Ba5Al6 [P-6m2] | PET-OMat-S (machine-learned potential) | E_form -0.2 eV atom⁻¹
monoclinic Mg₂SiO₄ [C2/m] | DFT (PBEsol) | E_form -2.7 eV atom⁻¹; vs experimental value: Mg2SiO4 (forsterite, Pnma): formation enthalpy -2178.5 kJ/mol (298 K)
orthorhombic ordered InP₀.₂As₀.₆Sb₀.₂ [Imm2] | DFT (PBEsol) | E_form -0.2 eV atom⁻¹
InSeCl7 [P1] | rev-vdW-DF2 | E_form -0.8 eV atom⁻¹
hexagonal KBaGeO₃F [P6̄m2] | DFT (r2SCAN) | E_form -2.4 eV atom⁻¹
tetragonal Cu₂MnGeS₄ [I4̄2m] | PET-OMat-S (machine-learned potential) | E_form -0.4 eV atom⁻¹
K2NiCl5 [I4mm] | hybrid DFT (HSE06) | E_form -1.4 eV atom⁻¹
monoclinic Ta₂Re₄Mo [C2/m] | optB86b-vdW | E_form -0.1 eV atom⁻¹
NbSn2PtS8 [P2/m] | rev-vdW-DF2 | E_form -0.6 eV atom⁻¹
Ta3Si4Ge2 [C2] | DFT (PBEsol) | E_form -0.5 eV atom⁻¹
Hg2SeTe [I-42m] | DFT (PBEsol) | E_form -0.2 eV atom⁻¹
hexagonal BiTiO₃ [P6₃/mmc] | DFT (PBEsol) | E_form -2.0 eV atom⁻¹
CsCl-type SnTe | optPBE-vdW | E_form -0.1 eV atom⁻¹; vs experimental value: SnTe (Fm-3m): formation enthalpy -61.9 kJ/mol (298.15 K)
trigonal LaScCu₂Ni₂ [P3̄m1] | OFR2 (remark: doubtful: it includes the strain energy of another functional's geometry) | E_form -0.3 eV atom⁻¹
rhombohedral ordered PbS₀.₂Se₀.₆Te₀.₂ [R3m] | DFT (PBEsol) | E_form -0.5 eV atom⁻¹
orthorhombic Zr₃Ir₄Ge₄ [Immm] | DFT (PBEsol) | E_form -0.8 eV atom⁻¹
orthorhombic ScCN₂F [Cmcm] | SevenNet-0 (machine-learned potential) | E_form -1.6 eV atom⁻¹
cubic LiPd₂ [Fd3̄m] | DFT (PBEsol) | E_form -0.2 eV atom⁻¹
orthorhombic LaPtGeSi [Cmcm] | PET-OMat-S (machine-learned potential) | E_form -1.0 eV atom⁻¹
triclinic SrNS₄ [P1̄] | hybrid DFT (HSE06) (remark: doubtful: it includes the strain energy of another functional's geometry) | E_form -0.4 eV atom⁻¹
trigonal Zn₂MnO₃ [P3̄m1] | DFT (r2SCAN) | E_form -1.7 eV atom⁻¹
tetragonal Cu₇Pb [I4/mmm] | optB86b-vdW (remark: doubtful: it includes the strain energy of another functional's geometry) | E_form 0.1 eV atom⁻¹
monoclinic Au₂Ag₃ [P2/m] | DFT (r2SCAN) | E_form -0.1 eV atom⁻¹
rhombohedral Pd₃Sb₂Sn₃ [R3̄m] | DFT (PBEsol) | E_form -0.1 eV atom⁻¹
BaSrCo4C4 [I422] | DFT (PBEsol) | E_form 0.2 eV atom⁻¹
rhombohedral TaB₂ [R3̄m] | DFT (r2SCAN) | E_form -0.7 eV atom⁻¹; vs experimental value: TaB2 (hexagonal, P6/mmm): formation enthalpy -209.2 kJ/mol, or -0.7227 eV/atom (298 K)
rhombohedral MoCo₃Si₄ [R3] | PET-OMat-S (machine-learned potential) | E_form -0.4 eV atom⁻¹
trigonal Cd₃PbSeTe₃ [P3m1] | DFT (PBEsol) | E_form -0.3 eV atom⁻¹
orthorhombic Os₄O₅ [Cmcm] | r2SCAN+rVV10 | E_form -0.2 eV atom⁻¹
tetragonal HfVF₆ [I4/mmm] | DFT (r2SCAN) | E_form -3.7 eV atom⁻¹
tetragonal ordered Mg₀.₅Cd₀.₅SnSb₂ [I4̄] | DFT (r2SCAN) | E_form -0.2 eV atom⁻¹
rhombohedral WMo₂Si₂C₅ [R3m] | PET-OMAD-S (machine-learned potential) | E_form 0.3 eV atom⁻¹